vdW-DF run on In5GaP5Sb in P3m1, Sn substituting for Ga, 1 in 4 (remark: doubtful) finished: net spin moment of the cell = 0.426 μB, largest spin moment on one atom = 0.090 μB
DFT-PBEsol run on monoclinic Pb5 S4 Se3 Sn2 in C2, No. 5, neutral S vacancy (VS) (site 4 of 4), 28-atom supercell, elemental reference states finished: formation energy = 2.17 eV
r2SCAN+D4 run on orthorhombic Al1 As3 Ga2 in Imm2, No. 44, (010) surface plane, 18.1 Å thick (remark: doubtful: it includes the strain energy of another functional's geometry) finished: surface energy = 0.82 J/m2
HSE06@PBE run on Ruddlesden-Popper Ba2SnO4 in I4/mmm, (001) surface, 13.3 Å film finished: electron affinity = 1.07 eV
MACE-MPA-0 (machine-learned potential) run on NbW3S8 in Pmm2, Br substituting for S (site 3 of 4), 1 in 16 (remark: doubtful: it includes the strain energy of another functional's geometry) finished: substitution energy = 0.47 eV
rev-vdW-DF2 run on hexagonal B1 N1 in P-6m2, No. 187, neutral B vacancy (VB) (site 1 of 2), supercell of 36 atoms, under boron-rich conditions finished: formation energy = 10.03 eV
DFT (r2SCAN) run on trigonal Cd3 Hg3 S3 Se1 Te2 in P31m, No. 157 finished: energy of mixing from CdHgSSe and CdHgSTe in the P3m1 structure = -0.819 meV/atom
DFT-PBE run on minium (Pb3O4), neutral Pb vacancy (VPb) (3-fold site), supercell of 28 atoms, under oxygen-rich conditions (remark: doubtful: it includes the strain energy of another functional's geometry) finished: formation energy = 2.13 eV
BLYP run on Al1 As1, (110) surface slab, roughly 8 Å in thickness, outermost As sites occupied by Sb finished: ionization energy = 4.49 eV
SevenNet-0 (machine-learned potential) run on PbSn3O8 in Cmmm, (100) surface, 10.2 Å film finished: surface energy = 0.90 J/m2
DFT (LDA) run on monoclinic Ge1 N2 O1 Si1 in P21, No. 4 finished: lattice constant a = 5.330 Å, lattice constant b = 4.951 Å, lattice constant c = 5.348 Å, density = 3.811 g/cm³, mean distance to the nearest neighbour = 1.685 Å, β of the conventional cell = 116.6 °
DFT-PBEsol run on LiAlH4 in I41/a, neutral Al-on-Li antisite, 60-atom cell finished: mean outward shift of the defect site's first shell of neighbours = 0.030 Å, largest shift of a host atom = 0.178 Å
LAK run on tetragonal Cu1 Pt1 in P4/mmm, No. 123 finished: volume = 14.2 Å³/atom
DFT (r2SCAN) run on monoclinic Al1 In2 N4 Sc1 in Cm, No. 8, (010) surface plane, 3.4 Å thick finished: calculated smallest direct gap = 2.101 eV
PBE+D3 run on InSe in R3m, sheet, 2 layers finished: calculated smallest direct gap = 1.144 eV; vs experiment: bulk InSe (rhombohedral, R3m): smallest direct gap 1.35 eV
PET-OMat-S (machine-learned potential) run on tetragonal La1 Ni1 Pt1 Si2 in I4mm, No. 107, (100) surface plane, 4.2 Å thick finished: surface energy = 1.25 J/m2